We ran RPBE on rescaled rev-vdW-DF2 geometries on Pd in place of one Mo atom 4.6 Å below the Si-terminated hexagonal MoSi2(10-11) surface (remark: the same calculation in rev-vdW-DF2 missed its lab check on pure metals) and found that its substitution energy of Pd for Mo relative to bulk Pd and bulk Mo is 1.37 eV.
We ran r²SCAN on In_Ta substitutional defect in amorphous Ru37Ta37N26 (arithmetic mean over sites) (remark: not checked against measurements; a learned potential made the glass; only 2 sites gave a value) and found that its substitutional defect formation energy (bulk In and bulk Ta reservoirs) is 2.64 eV.
When Sn substituting for one Si atom at a depth of 2.8 Å in Si/Ti-terminated C54-TiSi2(131) (lattice parameters a < b < c) is calculated with rev-vdW-DF2 (remark: this method missed its lab check on pure metals), the E_f(Sn_Si) with μ_Sn from solid α-Sn and μ_Si from solid Si is 1.36 eV and the energy change on moving the impurity to this site from an equivalent site 4.6 Å below the surface is 0.07 eV.
When a single Rh-for-Ta substitution 3.7 Å deep in the N-terminated ε-TaN(10-11) slab is calculated with rev-vdW-DF2 (remark: this method missed its lab check on pure metals; metastable, as a structure with a displaced host atom lies lower), the substitution energy of Rh for Ta relative to bulk Rh and bulk Ta is 4.43 eV.
When substitutional In at the Si site 0.7 Å below the Si/Ti-terminated TiSi(210) surface (b < c < a setting, In moves off the lattice site on relaxation) is calculated with r²SCAN+rVV10 on rescaled rev-vdW-DF2 geometries (remark: the same calculation in rev-vdW-DF2 missed its lab check on pure metals), the energy change on replacing one silicon atom with indium drawn from gaseous InH3 less 3/2 H2, the removed atom going to solid silicon is -0.46 eV and the energy change on moving the impurity to this site from an equivalent site 5.0 Å below the surface is -0.70 eV.
We ran rev-vdW-DF2 on Ir in place of one Si atom 4.4 Å below the Co/Si-terminated CoSi(100) surface (remark: this method missed its lab check on pure metals; the clean slab may be magnetic) and found that its substitution energy of Ir for Si relative to bulk Ir and bulk Si is 2.50 eV.
When Zn in place of one Si atom 0.4 Å below the Si-terminated ZrSi2(021) surface (axes c < a < b) is calculated with BEEF-vdW on rescaled rev-vdW-DF2 geometries (remark: the same calculation in rev-vdW-DF2 missed its lab check on pure metals), the substitution energy of Zn for Si relative to bulk Zn and bulk Si is 0.34 eV and the energy change on moving the impurity to this site from an equivalent site 5.3 Å below the surface is -0.40 eV.
We ran r²SCAN+rVV10 on rescaled rev-vdW-DF2 geometries on Nb in place of one Si atom 2.6 Å below the Si-terminated MnP-type RhSi(011) surface (axes b < a < c) (remark: the same calculation in rev-vdW-DF2 missed its lab check on pure metals) and found that its substitution energy of Nb for Si relative to bulk Nb and bulk Si is 1.46 eV.
When Sb substituting for one Mo atom at a depth of 0.7 Å in Mo(111) (relaxed Sb position: off-site) is calculated with rev-vdW-DF2 (remark: this method missed its lab check on pure metals), the energy change on replacing one molybdenum atom with antimony drawn from gaseous SbH3 less 3/2 H2, the removed atom going to solid molybdenum is -2.18 eV and the energy change on moving the impurity to this site from an equivalent site 5.2 Å below the surface is -1.88 eV.